DFT results

According to r²SCAN, Rh2IrAu in P4/mmm has an unscreened Drude ħω_p of 6.71 eV, an unscreened plasma energy (minimum over polarisation directions) of 5.95 eV, a −ε_1/ε_2 at 633 nm of 0.87, a solar absorptance of an opaque sample of 21 %, a visible light transmittance of a 10 nm film of 13 % and a hyperbolic spectral bandwidth Δ(ħω) of 0.00 eV.
At the r²SCAN level, tetragonal YPt2Zn4 in P4_2/mnm shows an unscreened Drude ħω_p of 5.18 eV, an unscreened plasma energy (minimum over polarisation directions) of 4.72 eV, a lowest plasmon energy of 6.64 eV, a −ε_1/ε_2 at 633 nm of 0.54, a solar absorptance of an opaque sample of 36 % and a visible light transmittance of a 10 nm film of 31 %.
According to r²SCAN, rhombohedral LaMnPt2 in R-3m has an unscreened Drude ħω_p of 3.43 eV, a lowest plasmon energy of 10.03 eV, a solar absorptance of an opaque sample of 44 %, a visible light transmittance of a 10 nm film of 26 % and a mean imaginary part of the interband dielectric function from 800 to 2500 nm of 37.
At the r²SCAN level, Sr4CuIn3 in Pmm2 shows an unscreened Drude ħω_p of 2.97 eV, an unscreened plasma energy (minimum over polarisation directions) of 1.17 eV, a lowest plasmon energy of 10.03 eV, a −ε_1/ε_2 at 633 nm of 0.39, a solar absorptance of an opaque sample of 44 % and a visible light transmittance of a 10 nm film of 42 %.
According to r²SCAN, monoclinic Sc2HfTiP4 in P2/m has an unscreened Drude ħω_p of 4.60 eV, an unscreened plasma energy (minimum over polarisation directions) of 4.38 eV, a lowest plasmon energy of 18.71 eV, a solar absorptance of an opaque sample of 53 %, a visible light transmittance of a 10 nm film of 37 % and a hyperbolic spectral bandwidth Δ(ħω) of 0.00 eV.
According to r²SCAN, tetragonal HfPd5Sn in P4/mmm has an unscreened Drude ħω_p of 2.87 eV, an unscreened plasma energy (minimum over polarisation directions) of 2.76 eV, a lowest plasmon energy of 9.79 eV, a solar absorptance of an opaque sample of 42 %, a visible light transmittance of a 10 nm film of 13 % and a hyperbolic spectral bandwidth Δ(ħω) of 0.00 eV.
According to r²SCAN, cubic PdPtCuAl in F-43m has an unscreened Drude ħω_p of 7.03 eV, a lowest plasmon energy of 17.43 eV, a −ε_1/ε_2 at 633 nm of 0.56, a solar absorptance of an opaque sample of 32 %, a visible light transmittance of a 10 nm film of 36 % and a mean imaginary part of the interband dielectric function from 800 to 2500 nm of 20.
According to r²SCAN, YbAgSn in P-6m2 has an unscreened Drude ħω_p of 2.03 eV, an unscreened plasma energy (minimum over polarisation directions) of 1.73 eV, a lowest plasmon energy of 12.90 eV, a solar absorptance of an opaque sample of 46 %, a visible light transmittance of a 10 nm film of 19 % and a hyperbolic spectral bandwidth Δ(ħω) of 0.00 eV.
According to r²SCAN, GdPtP in P-6m2 has an unscreened Drude ħω_p of 3.70 eV, an unscreened plasma energy (minimum over polarisation directions) of 3.39 eV, a lowest plasmon energy of 16.04 eV, a solar absorptance of an opaque sample of 55 %, a visible light transmittance of a 10 nm film of 34 % and a hyperbolic spectral bandwidth Δ(ħω) of 0.00 eV.
According to r²SCAN, cubic Mg2Ni21P6 in Fm-3m has an unscreened Drude ħω_p of 2.21 eV, a lowest plasmon energy of 20.56 eV, a −ε_1/ε_2 at 633 nm of 0.33, a solar absorptance of an opaque sample of 43 %, a visible light transmittance of a 10 nm film of 31 % and a mean imaginary part of the interband dielectric function from 800 to 2500 nm of 45.
At the r²SCAN level, AcAuGa6 in P4/mmm shows an unscreened Drude ħω_p of 4.73 eV, an unscreened plasma energy (minimum over polarisation directions) of 3.40 eV, a lowest plasmon energy of 13.29 eV, a solar absorptance of an opaque sample of 35 %, a visible light transmittance of a 10 nm film of 17 % and a hyperbolic spectral bandwidth Δ(ħω) of 0.00 eV.
At the r²SCAN level, monoclinic ZrTiN in C2/m shows an unscreened Drude ħω_p of 2.99 eV, an unscreened plasma energy (minimum over polarisation directions) of 2.39 eV, a lowest plasmon energy of 15.26 eV, a solar absorptance of an opaque sample of 49 %, a visible light transmittance of a 10 nm film of 28 % and a hyperbolic spectral bandwidth Δ(ħω) of 0.00 eV.
At the r²SCAN level, monoclinic Mg6Ag5Ge in P2/m shows an unscreened Drude ħω_p of 5.98 eV, an unscreened plasma energy (minimum over polarisation directions) of 5.48 eV, a lowest plasmon energy of 9.18 eV, a −ε_1/ε_2 at 633 nm of 1.0, a solar absorptance of an opaque sample of 21 % and a visible light transmittance of a 10 nm film of 21 %.
According to r²SCAN, LaSc2Fe in P4/mmm has an unscreened Drude ħω_p of 4.21 eV, an unscreened plasma energy (minimum over polarisation directions) of 2.51 eV, a lowest plasmon energy of 12.00 eV, a −ε_1/ε_2 at 633 nm of 0.33, a solar absorptance of an opaque sample of 38 % and a visible light transmittance of a 10 nm film of 24 %.
At the r²SCAN level, orthorhombic Sc3Cu2Ga2 in Immm shows an unscreened Drude ħω_p of 3.95 eV, an unscreened plasma energy (minimum over polarisation directions) of 2.25 eV, a lowest plasmon energy of 13.65 eV, a −ε_1/ε_2 at 633 nm of 0.40, a solar absorptance of an opaque sample of 41 % and a visible light transmittance of a 10 nm film of 37 %.
According to r²SCAN, Y2Au2GeSi in P-6m2 has an unscreened Drude ħω_p of 3.15 eV, an unscreened plasma energy (minimum over polarisation directions) of 2.88 eV, a lowest plasmon energy of 14.23 eV, a −ε_1/ε_2 at 633 nm of 0.16, a solar absorptance of an opaque sample of 47 % and a visible light transmittance of a 10 nm film of 32 %.